α-sodium aluminum hydride by r2SCAN meta-GGA => Al 3p PDOS per atom integrated over occupied states 1.8, Al 3p-band center vs. VBM (occupied states) -1.53 eV, H 1s PDOS per atom integrated over occupied states 1.3, H 1s-band center vs. VBM (occupied states) -1.63 eV
NiAu3Sn6 (P21/c) by r2SCAN meta-GGA => volume 22.4 Å³ per atom
BiCrTaO6 (No. 35) by r²SCAN+U => nearest-neighbour Ta–O distance 1.89 Å, nearest-neighbour Cr–O distance 1.97 Å, nearest-neighbour Bi–O distance 2.12 Å
Mg2CuIn (No. 139) by r2SCAN meta-GGA => nearest-neighbour Mg–Cu distance 2.95 Å, nearest-neighbour Mg–In distance 2.95 Å
YAg2ScO4 (P-3m1) by r²SCAN shifted to the HSE06 gap => E_onset (direct absorption, α = 1/μm) 4.44 eV, calculated optical absorption onset relative to E_g 0.75 eV, E_onset (direct absorption, α = 10/μm) 4.50 eV, direct optical absorption coefficient α at λ = 589 nm 0.00 per μm, η_max of an ideal 0.5 μm thick solar cell (direct transitions only) 0.0 %
PbVF6 (No. 2) by r²SCAN+U => average net Bader charge per Pb atom 1.70 e, average net Bader charge per V atom 2.45 e, average net Bader charge per F atom -0.69 e
YCoGe3 (No. 107) by r2SCAN meta-GGA => lightness in the CIE L*a*b* color space 81, redness (a*) -1, b* coordinate in CIELAB colour space 3, C* (CIELAB color) 3
Rh4Ir (No. 87) by r2SCAN meta-GGA => principal component of the electric field gradient at the rhodium site -0.16 ×10²¹ V/m², EFG asymmetry (Rh) 0.79
tin(II) hydrogen phosphate (SnHPO4) (No. 14), 119Sn Mössbauer resonance by r²SCAN+rVV10 => Sn Mössbauer isomer shift with respect to CaSnO3 or SnO2 3.75 mm/s, quadrupole splitting (QS) at the Sn site 1.73 mm/s, principal component of the electric field gradient at the tin site -20.9 ×10²¹ V/m², EFG asymmetry (Sn) 0.09
Eu2(CN2)F2 (P-3m1) by r2SCAN meta-GGA => volume 16.5 Å³ per atom
CaNi3PtB (No. 191) by r2SCAN meta-GGA => lightness in the CIE L*a*b* color space 78, redness (a*) 1, b* coordinate in CIELAB colour space 3, C* (CIELAB color) 3
Ca9Ge3N2 (No. 164) by r2SCAN meta-GGA => magnetic polarization J 0.033 T, spin polarisation at the Fermi level 4 %